Relaxed structures from a DFT study of the gas-phase ligand exchange SnH3(CH3) + BH3 → SnH4 + BH2CH3

They can include metastable forms and fragments. Learned potentials proposed many of the starting structures.

The reactants' complex (1 B, 1 C, 9 H and 1 Sn atoms, singlet), relaxed in ωB97X-D3(BJ):
12
pbc="F F F"
Sn 0.778 -0.437 0.502
C 1.109 1.136 -0.867
H 0.45 1.977 -0.609
H 2.155 1.472 -0.825
H 0.87 0.798 -1.884
H -1.043 -0.894 -0.755
H 1.308 -1.982 0.04
H 1.416 -0.048 2.044
B -1.652 -0.564 0.258
H -2.382 -1.463 0.585
H -0.922 -0.553 1.333
H -2.087 0.557 0.177
